Crystal  Space group  System  Functional  Remark  Result
orthorhombic GaAlBN<sub>3</sub>  Cmcm  -  r2SCAN+rVV10  doubtful: it includes the strain energy of another functional's geometry  formation energy -0.8 eV/atom
Ba3GeS4  Pm-3m  -  DFT-PBEsol  -  volume 30 Å³/atom
orthorhombic K<sub>2</sub>Au<sub>2</sub>Zr<sub>2</sub>PN<sub>3</sub>  Fmm2  -  DFT-PBEsol  -  formation energy -0.6 eV/atom
CuH  P63mc  -  DFT-PBEsol  -  transverse speed of sound in a polycrystal 2.233 km/s; elastic Debye temperature 379.4 K
monoclinic Ag<sub>2</sub>ZnO<sub>2</sub>  P2<sub>1</sub>/c  -2% biaxial strain parallel to (100)  DFT-PBE  -  longest distance from O to its first shell of neighbours 2.266 Å; strain normal to the (100) plane 3.436 %
Cs2SnI6  Fm-3m  +2% uniaxial strain along [111]  WC  without LO-TO splitting  highest zone-center phonon 163 cm-1
1T-HfS<sub>2</sub>  -  -  optB88-vdW  -  volume 22 Å³/atom
trigonal Zn<sub>2</sub>STe  P3m1  -  RPBE+D3  -  hole mass (harmonic mean over directions) 0.256 m_e
orthorhombic Cd<sub>2</sub>ZnSeTe<sub>2</sub>  Imm2  +2% biaxial strain parallel to (100)  GLLB-SC  -  hole mass (harmonic mean over directions) 0.184 m_e
Sn<sub>2</sub>S<sub>3</sub>Se  -  freestanding sheet  HSE06@PBE  doubtful  electron affinity 4.8 eV
monoclinic HfPtS<sub>4</sub>  P2/m  -3% [001] uniaxial strain  PBE+D3(BJ)  -  volume 19 Å³/atom
cubic WMoO<sub>6</sub>  Fm-3m  +1.2% biaxial strain parallel to (001)  DFT-PBE  -  volume 14 Å³/atom
tetragonal Sn<sub>3</sub>Ge  P-4m2  -2.4% biaxial strain parallel to (001)  PET-OMAD-S (machine-learned potential)  -  volume 31 Å³/atom
rhombohedral Al<sub>8</sub>AsP<sub>3</sub>Sb<sub>4</sub>  R3m  +3% strain along the [11-20] axis, no transverse cell relaxation  SevenNet-0 (machine-learned potential)  -  energy relative to the unstrained cell 6.032 meV/atom; uniaxial stress, positive in tension 2.490 GPa
KLaTi2O6  Amm2  -  DFT (LDA)  -  calculated band gap 1.8 eV
hexagonal WSeTe  P6<sub>3</sub>mc  -1.5% biaxial strain parallel to (0001)  PBE+D3(BJ)  -  static dielectric constant 16